Within DFT-PBEsol, Ag2ZnSnS2Te2 (space group P1) is found to have a density of states within about 0.4 eV of the Fermi level of 0.343 states/eV per atom and an energy relative to the Fmm2 order of 49.94 meV/atom.
CuCPS (space group Cm) was studied in DFT (LDA), where its density of states within about 0.4 eV of the Fermi level equals 0.148 states/eV per atom.
Within mBEEF, Co₈Al (space group I4/mmm, no. 139) (spin-polarized, FM) is found to have a density of states within about 0.4 eV of the Fermi level of 0.582 states/eV per atom, a spin polarisation near the Fermi level of -48.26 % and a largest spin moment on one atom of 1.676 μB.
PbSi₇C₃Ge₅ (space group R3m, no. 160) (at 8 gigapascals) was studied in r2SCAN+SOC, where its density of states within about 0.4 eV of the Fermi level equals 0.099 states/eV per atom.
Within DFT-r2SCAN, BaPb₆ (space group Cmcm, no. 63) is found to have a density of states within about 0.4 eV of the Fermi level of 0.445 states/eV per atom.
Within DFT-PBEsol, FeCo₉Pt₂ (space group P3m1, no. 156) ((112̄0) in-plane biaxial strain of +3%) is found to have a density of states within about 0.4 eV of the Fermi level of 0.989 states/eV per atom, a spin polarisation near the Fermi level of -59.55 %, a largest spin moment on one atom of 2.735 μB, an energy relative to the unstrained cell of 26.22 meV/atom and a mean in-plane stress, positive in tension of 11.71 GPa.
TiCr2NbO8 (space group C222) was studied in SOGGA, where its density of states within about 0.4 eV of the Fermi level equals 0.304 states/eV per atom, its spin polarisation near the Fermi level equals 98.40 % and its largest spin moment on one atom equals 2.356 μB.
InCuO (space group R3̄m, no. 166) was studied in DFT-PBEsol (remark: doubtful: the average over energy may be far from the value at the Fermi level itself, and can even change the other way), where its density of states within about 0.4 eV of the Fermi level equals 0.233 states/eV per atom.
WCr₁₀ (space group C2/m, no. 12) ((010) in-plane biaxial strain of +1%) was studied in DFT-PBEsol, where its density of states within about 0.4 eV of the Fermi level equals 0.777 states/eV per atom, its energy relative to the unstrained cell equals 4.244 meV/atom and its mean in-plane stress, positive in tension equals 5.735 GPa.
Ni₂Si (space group Pnma, no. 62) ((100)-plane biaxial strain: -2.25%, cell clamped out of plane) was studied in DFT-HSE06, where its density of states within about 0.4 eV of the Fermi level equals 0.245 states/eV per atom, its energy relative to the unstrained cell equals 18.84 meV/atom and its mean in-plane stress, positive in tension equals -13.45 GPa.
Ti₄InAs₃ (space group P6₃/mmc, no. 194) was studied in SCAN, where its density of states within about 0.4 eV of the Fermi level equals 0.649 states/eV per atom.
NbAu (space group Pnma, no. 62) was studied in DFT-HSE06, where its density of states within about 0.4 eV of the Fermi level equals 0.588 states/eV per atom.
Within DFT-PBEsol, Co₃Sn₄ (space group C2/m, no. 12) (spin-polarized, FM) is found to have a density of states within about 0.4 eV of the Fermi level of 0.951 states/eV per atom, a spin polarisation near the Fermi level of -20.61 % and a largest spin moment on one atom of 0.417 μB.
Within DFT-PBEsol, spinel NiCo₂S₄ is found to have a density of states within about 0.4 eV of the Fermi level of 0.529 states/eV per atom.
Within DFT (LDA), Pt₃Pd₂In (space group Fddd, no. 70) is found to have a density of states within about 0.4 eV of the Fermi level of 0.852 states/eV per atom.
WReS₂Te₂ (space group Cm, no. 8) (at 6 gigapascals) was studied in r2SCAN+D3(BJ), where its density of states within about 0.4 eV of the Fermi level equals 0.186 states/eV per atom.